First-principles data

ωB97M-V//ωB97X-D3(BJ) gives gaseous FeI(CO)4 (name: tetracarbonyliodoiron) (remark: not checked against measurements) a vertical ionization potential of 8.06 eV and an AIE of 7.88 eV.
PBE0-D3(BJ)//ωB97X-D3(BJ) gives gaseous SI (name: sulfur monoiodide) (remark: not checked against measurements) a vertical ionization potential of 9.01 eV, an electron affinity (vertical) of 2.34 eV, an adiabatic EA of 2.43 eV and a vertical electron detachment energy of the anion of 2.47 eV.
r2SCAN-D4//ωB97X-D3(BJ) gives gaseous Mo(CO)5(CNMe) (name: pentacarbonyl(methyl isocyanide)molybdenum) a vertical ionization potential of 7.91 eV.
ωB97M-V//ωB97X-D3(BJ) gives gaseous Ba(OH)2 (name: dihydroxobarium) (remark: not checked against measurements) a vertical ionization potential of 9.26 eV, an AIE of 8.10 eV, an electron affinity (vertical) of 0.14 eV, an adiabatic EA of 0.21 eV and a vertical electron detachment energy of the anion of 0.24 eV.
CCSD(T)//ωB97X-D3(BJ) predicts that gaseous [CuH]2 (name: copper monohydride dimer) (remark: not checked against measurements) has a vertical ionization potential of 8.50 eV, an adiabatic ionisation energy to the rearranged cation of 7.93 eV, an electron affinity (vertical) of 1.37 eV, an adiabatic EA of 1.40 eV and a vertical electron detachment energy of the anion of 1.51 eV.
PBE0-D3(BJ)//ωB97X-D3(BJ) gives gaseous SnMeCl3 (name: trichloro(methyl)tin) (remark: not checked against measurements) a vertical ionization potential of 10.86 eV, an AIE of 10.32 eV, an electron affinity (vertical) of 0.43 eV, an adiabatic EA of 1.79 eV and a vertical electron detachment energy of the anion of 3.14 eV.
ωB97M-V//ωB97X-D3(BJ) gives gaseous ZnMe(Me-amd) (name: (N,N'-dimethylacetamidinato)(methyl)zinc) (remark: not checked against measurements) a vertical ionization potential of 7.52 eV and an AIE of 7.32 eV.
PBE0-D3(BJ)//ωB97X-D3(BJ) predicts that gaseous NbO(NH2)3 (name: triamidooxoniobium) (remark: not checked against measurements; a structure keeps a stray imaginary mode) has a vertical ionization potential of 8.62 eV, an AIE of 8.60 eV and an adiabatic EA of 0.01 eV.
CCSD(T)//ωB97X-D3(BJ) predicts that gaseous AlEtCl2 (name: dichloro(ethyl)aluminium) has a vertical ionization potential of 10.63 eV and an AIE of 9.59 eV.
CCSD(T)//ωB97X-D3(BJ) predicts that gaseous CuF2 (name: copper difluoride) has a vertical ionization potential of 13.43 eV.
ωB97M-V//ωB97X-D3(BJ) gives gaseous W(NtBu)2(NMe2)2 (name: bis(tert-butylimido)bis(dimethylamido)tungsten (BTBMW)) (remark: not checked against measurements) a vertical ionization potential of 7.24 eV, an AIE of 7.13 eV, an adiabatic EA of 0.16 eV and a vertical electron detachment energy of the anion of 1.24 eV.
B2GP-PLYP-D3(BJ)//ωB97X-D3(BJ) predicts that gaseous SbH2Cl (name: chlorodihydridoantimony) (remark: not checked against measurements) has a vertical ionization potential of 9.90 eV, an adiabatic ionisation energy to the rearranged cation of 9.11 eV, an electron affinity (vertical) of 0.03 eV, an adiabatic EA of 0.90 eV and a vertical electron detachment energy of the anion of 1.88 eV.
ωB97M-V//ωB97X-D3(BJ) gives gaseous Si(OMe)2(OtBu) (name: (tert-butoxo)dimethoxosilicon) (remark: not checked against measurements) a vertical ionization potential of 7.25 eV, an AIE of 5.68 eV, an electron affinity (vertical) of 0.49 eV, an adiabatic EA of 1.51 eV and a vertical electron detachment energy of the anion of 2.30 eV.
CCSD(T)//ωB97X-D3(BJ) predicts that gaseous TiF3 (name: titanium trifluoride) (remark: a large triples correction) has a vertical ionization potential of 9.76 eV.
CCSD(T)//ωB97X-D3(BJ) predicts that gaseous IrCl3(NH2) (name: amidotrichloroiridium) (remark: not checked against measurements; spin-contaminated) has a vertical ionization potential of 9.72 eV.
r2SCAN-D4//ωB97X-D3(BJ) gives gaseous MoFCl5 (name: pentachlorofluoromolybdenum) (remark: not checked against measurements) a vertical ionization potential of 10.62 eV, an AIE of 10.07 eV, an electron affinity (vertical) of 4.09 eV, an adiabatic EA of 4.41 eV and a vertical electron detachment energy of the anion of 4.41 eV.
ωB97M-V//ωB97X-D3(BJ) gives gaseous LaBr2(NH2) (name: amidodibromolanthanum) (remark: not checked against measurements) a vertical ionization potential of 9.65 eV, an AIE of 8.70 eV, an electron affinity (vertical) of 0.86 eV, an adiabatic EA of 0.97 eV and a vertical electron detachment energy of the anion of 1.06 eV.
CCSD(T)//ωB97X-D3(BJ) gives gaseous Se(OEt)2 (name: diethoxoselenium) (remark: not checked against measurements) a vertical ionization potential of 8.50 eV, an AIE of 8.08 eV, an adiabatic EA of 0.75 eV and a vertical electron detachment energy of the anion of 2.63 eV.
r2SCAN-D4//ωB97X-D3(BJ) predicts that gaseous CHF2Cl (name: chlorodifluoromethane) (remark: this method's mean absolute error is over its lab check's limit) has a vertical ionization potential of 12.28 eV.
r2SCAN-D4//ωB97X-D3(BJ) predicts that gaseous GeH3(tBu) (name: (tert-butyl)germane) (remark: not checked against measurements) has a vertical ionization potential of 9.41 eV and an AIE of 8.45 eV.
PBE0-D3(BJ)//ωB97X-D3(BJ) gives gaseous SiClBr2I (name: dibromochloroiodosilane) a vertical ionization potential of 9.75 eV and an AIE of 9.58 eV.
r2SCAN-D4//ωB97X-D3(BJ) predicts that gaseous GeFCl3 (name: trichlorofluorogermane) (remark: this method's mean absolute error is over its lab check's limit) has a vertical ionization potential of 11.55 eV.
PBE0-D3(BJ)//ωB97X-D3(BJ) predicts that gaseous SiH3(NHtBu) (name: (tert-butylamino)silane) (remark: not checked against measurements) has a vertical ionization potential of 8.58 eV and an AIE of 8.16 eV.
r2SCAN-D4//ωB97X-D3(BJ) gives gaseous SiH2(NH2) (name: amidodihydridosilicon) (remark: not checked against measurements) a vertical ionization potential of 7.69 eV, an AIE of 6.85 eV, an electron affinity (vertical) of 0.08 eV, an adiabatic EA of 0.80 eV and a vertical electron detachment energy of the anion of 1.53 eV.